First-principles data

SiBr₂Cl₂/MoSi₂(110) (tetragonal phase, Mo/Si-terminated) | rev-vdW-DF2 (remark: this method missed its lab check) | adsorption energy (negative if bound) -2.28 eV | formation energy (against HCl(g), SiH4(g), HBr(g) and H2(g)) -5.34 eV
wurtzite Al0.75Sc0.25N with B on 8.33% of the cation sites, (0001) film at 0% biaxial strain, one quasi-random Al32Sc12B4N48 cell | r2SCAN+rVV10 (remark: this method missed its lab check) | optical permittivity perpendicular to c 4.89 | optical permittivity along c 5.09
hexagonal LaPd₂Ga₃ (space group P6/mmm, No. 191), r2SCAN structure | HSE06 + Boltzmann transport with a constant mean free path (remark: not checked against measurements) | transverse orbital magnetoresistance Δρ/ρ (averaged over three axes, with field times mean free path at 100 T nm) 3.2 % | transverse orbital magnetoresistance Δρ/ρ (averaged over three axes, with field times mean free path at 1000 T nm) 58 % | longitudinal orbital magnetoresistance Δρ/ρ (averaged over three axes, with field times mean free path at 100 T nm) 1.2 % | longitudinal orbital magnetoresistance Δρ/ρ (averaged over three axes, with field times mean free path at 1000 T nm) 16 %
bare ruthenium(0001), full inhibitor layer of acetic acid (bound by AcOH → C2H3O2* + ½ H2), 1.57 nm² cell, 7.6 molecules per nm² | r2SCAN+rVV10 | mean length of the O-Ru bonds to the surface 2.08 Å | mean Bader charge of a molecule's largest adsorbed fragment -0.57 e | change in the cell's dipole moment from the uninhibited surface (positive if its positive end points outward) 1.76 e Å
rearranged amorphous Si₃N₄ with NH₂ and NH groups, recoil ejection of NH from the surface, kick along the outward normal to the group NH as a whole, which has 2 N-Si bonds to the surface and whose N lies 2.12 Å below the highest atom, 1.16 nm² cell at 0 K, one trajectory after a recoil of 10.53 eV | r2SCAN molecular dynamics (remark: a learned potential made the glass) | kinetic energy of the NH along the normal (at 4.76 fs) 8.75 eV | kinetic energy of the NH along the normal (at 10.19 fs) 5.80 eV | kinetic energy of the NH along the normal (at 16.77 fs) 3.60 eV | kinetic energy of the NH along the normal (at 24.98 fs) 2.38 eV | kinetic energy of the NH along the normal (at 33.95 fs) 1.78 eV | kinetic energy of the NH along the normal (at 44.98 fs) 1.32 eV
gaseous SiF3(NMe2), name: (dimethylamino)trifluorosilane | PBE0-D3(BJ)//ωB97X-D3(BJ) (remark: not checked against measurements) | vertical ionization energy 9.41 eV | adiabatic ionization energy 8.80 eV
polar orthorhombic (Pca21) ZrO₂ with Gd on 6.25% of the cation sites and compensating vacancies on 1.56% of the O sites, (111) film at 0% biaxial strain, one quasi-random Zr30Gd2O63 cell | DFT-PBEsol (remark: not checked against measurements) | lattice constant a 5.258 Å | lattice constant b 5.075 Å | lattice constant c 5.124 Å
surface ring cyclo[C(CH₃)(Si)CHCHCHCH] on Si-terminated PtSi(011) (in the setting with b < a < c) | rev-vdW-DF2 | shortest bond from adsorbate Si to surface Pt 2.47 Å | shortest bond from adsorbate Si to surface Si 2.63 Å | shortest bond from adsorbate C to surface Si 1.96 Å | longest C-C bond length within the adsorbate 1.57 Å | C-Si bond length within the adsorbate 1.98 Å
*CH₃C → *CH₂C + *H on the Al/Co-terminated CoAl(110) facet | harmonic transition-state theory on optB88-vdW//rev-vdW-DF2 (remark: the same calculation in rev-vdW-DF2 missed its lab check on barriers) | log10 of the forward rate constant in s⁻¹ (200 °C) 5.3 | log10 of the forward rate constant in s⁻¹ (300 °C) 6.5 | log10 of the forward rate constant in s⁻¹ (400 °C) 7.3 | log10 of the backward rate constant in s⁻¹ (300 °C, per site at unit coverages) 4.9
vacuum-separated HfO₂ (110) slab containing 8 cation planes and constructed from the tetragonal structure (space group P42/nmc), indexed on a 3.6 × 3.6 × 5.2 Å cell, with 2 × (O replaced by 2 F) on each face per 26 Å² cell | r2SCAN+rVV10 (remark: the same calculation in HSE06 missed its lab check; it may have no barrier to the lower form; only metastable; the k-mesh can miss a band edge) | ionisation energy (from the bulk band edge, face with the higher vacuum level) 8.19 eV | ionisation energy (from the bulk band edge, face with the lower vacuum level) 8.16 eV
the reactant complex of the gas-phase reaction Al(CH3)3 + SiH3NHSiH3 → Al(N(SiH3)2)(CH3)2 + CH4, singlet; second reactant: a molecular model of an imide bridge; surface modeled: silicon nitride | ωB97X-D3(BJ) | Al-C distance (bond that the reaction breaks) 1.98 Å | Al-C Mayer bond order (bond that the reaction breaks) 1.05 | H-N distance (bond that the reaction breaks) 1.02 Å | H-N Mayer bond order (bond that the reaction breaks) 0.88 | Al-N distance (bond that the reaction forms) 2.09 Å | Al-N Mayer bond order (bond that the reaction forms) 0.42
θ-Al₂O₃, point defect Hᵢ, charge 0, spin 1/2, about Cs symmetry, nucleus: Al with 6 O at 1.83 to 2.01 Å, 4.29 Å from the atom with the most spin | PBEsol on HSE06 geometries (remark: this charge is never the stable one; the isotropic part lacks core polarization) | isotropic ²⁷Al hyperfine coupling a 24.2 MHz | axial ²⁷Al hyperfine coupling b (A∥ = a + 2b) 1.55 MHz
polar orthorhombic (Pca21) HfO₂ with La on 18.8% of the cation sites and compensating vacancies on 4.69% of the O sites, stress-free, one quasi-random Hf26La6O61 cell | r2SCAN+rVV10 (remark: the polar phase is strongly distorted) | mean static permittivity (at fixed strain) 23.4 | static permittivity along the long axis a (at fixed strain) 22.6 | static permittivity along b (at fixed strain) 22.7 | static permittivity along the polar axis c (at fixed strain) 24.9
the reaction Mo(PhEt)2* + O* → Mo(cyclo[C(CHCH3)CHCHCHCHCH])(PhEt)* + OH* on Mo(111), PhEt: ethylbenzene | r2SCAN+rVV10//rev-vdW-DF2 (remark: the same calculation in rev-vdW-DF2 missed its lab check; a lower minimum lies just before the saddle; the top lies below the separated reactants or products) | activation barrier from the separately adsorbed reactants -0.01 eV
the gas-phase silylation SnCl4 + SiHCl3 → Sn(SiCl3)Cl3 + HCl | ωB97M-V//ωB97X-D3(BJ) (remark: not checked against measurements) | reaction enthalpy at 298 K 50.5 kJ/mol | Gibbs energy of reaction at 100 °C and 1 bar 54.3 kJ/mol | Gibbs energy of reaction at 200 °C and 1 bar 56.4 kJ/mol | Gibbs energy of reaction at 300 °C and 1 bar 58.5 kJ/mol | Gibbs energy of reaction at 400 °C and 1 bar 60.8 kJ/mol
clean (0001) surface of cobalt, C atom (in C2H6N; bonded to 3 H and N; one of 2 alike) of the adsorbed product of the step SiMe3* → SiMe2* + Me* (earlier: SiMe3(NMe2) dissociates at its bond to NMe2), coverage 1.19 per nm² | PBEsol ΔSCF on r2SCAN+rVV10 geometries (remark: its lab check passed, but had no case like this; the product may have lower forms) | core-level C 1s binding energy (from the Fermi level, calibrated to one measured line) 285.07 eV
aqueous silicon–hydrogen bond oxidation in the SiH(GeH₃)₂–H cluster model of SiGe with HO₂⁻ as the oxidizing agent, 3 further explicit waters, etchant at 1 mol/L, multistep oxidation | ωB97M-V/SMD//B3LYP-D4 (remark: this method missed its lab check) | electronic energy of the reactant complex relative to the separated reactants -24.8 kJ/mol | electronic energy of the first transition state relative to the separated reactants (Si-O forms) -26.0 kJ/mol | electronic energy of the intermediate relative to the separated reactants (adduct) -38.3 kJ/mol | electronic energy of the second transition state relative to the separated reactants (H-O forms, Si-H breaks, O-O breaks and H transfer) 34.8 kJ/mol | electronic energy of the product complex relative to the separated reactants -470.2 kJ/mol
a 4-layer stack of BN in Ab Bc Ab Ba stacking, sites lettered from the bottom, anions in capitals | HSE06 on r2SCAN+rVV10 geometries (remark: not checked against measurements) | calculated band gap 5.7 eV
single Cu adatom on clean TaC(100) | r2SCAN+rVV10 | distance to the nearest C atom (at its lowest site) 1.92 Å | height above the clean surface's outermost atom (at its lowest site) 1.78 Å | Bader charge (at its lowest site) -0.10 e | magnitude of its Hirshfeld spin moment (at its lowest site) 0.00 μB
IrSi (space group Pnma), randomly placed Si atoms on Ir sites, 3.0 per 100 lattice sites, or 6% of the Ir sites | LDA on PBEsol geometries (remark: a cell changed shape, which a film might not allow) | density of states at the Fermi level 0.27 states/(eV atom)
diffusion of the Ti self-interstitial along the coherent interface of C54 TiSi2(001) with O-terminated α-quartz SiO2(0001), matched at 1:1 surface cells, rotated by 0.1°, SiO2 strained by -2.9% and -3.4%, with a the shortest axis and c the longest | DFT-PBEsol (remark: the same calculation in r2SCAN missed its lab check; an idealized interface; metastable, as the host can rebuild around the defect; not relaxed in its magnetic state) | segregation energy from the same defect in bulk TiSi2 (negative if bound) -3.38 eV
monoclinic ZrO2 (space group P21/c), Ni on Zr's site | DFT-r2SCAN | local moment on the Ni atom (charge -2, in its PAW sphere) 1.67 μB | local moment on the Ni atom (charge -3, in its PAW sphere) 0.96 μB
monoclinic HfZrO₄ (space group Pc, No. 7), point defect F(O), polar orthorhombic phase, Hf and Zr in alternate (001) planes, charge +1, at a 3-fold site of O, C1 symmetry, atom: the defect's F, with 2 Hf, 1 Zr and 2 O as neighbours | PBEsol at r2SCAN's lattice | single-atom (Einstein) wavenumber (stiffest axis, with all other atoms held) 421 cm-1
aqueous Si(OH)₃-SiH₃ + H2O reaction assisted by HF (Si–Si cleavage in a cluster model of silicon), 3 further explicit waters, etchant at 1 mol/L, associative path | DLPNO-CCSD(T)/CBS//B3LYP-D4 plus ωB97M-V/SMD solvation (remark: this method missed its lab check) | Gibbs energy of the reactant complex relative to the separated reactants (25 °C) 22.9 kJ/mol | Gibbs energy of the intermediate relative to the separated reactants (adduct, 25 °C) 68.7 kJ/mol | Gibbs energy of the second transition state relative to the separated reactants (Si-Si breaks and 5 H transfers, 25 °C) 119.7 kJ/mol | Gibbs energy of the product complex relative to the separated reactants (25 °C) -88.1 kJ/mol